Simulation summary

1. Al<sub>2</sub>AsSb [P3m1]: HSEsol calculated min. direct gap 0.966 eV
2. Mg<sub>6</sub>S<sub>4</sub>SeTe [P3m1]: PBEsol+D3(BJ) calculated min. direct gap 1.159 eV
3. LiCa<sub>3</sub>MgB<sub>3</sub>N<sub>6</sub> [R-3m], biaxially strained by +1.2% in the (0001) plane: hybrid DFT (HSE06) calculated min. direct gap 3.743 eV
4. CdI2-type MgBr<sub>2</sub>, biaxially strained by -0.5% in the (0001) plane: GW (G0W0@PBE) calculated min. direct gap 6.506 eV [measured: unstrained MgBr2 (P-3m1): band gap = 8.2 eV]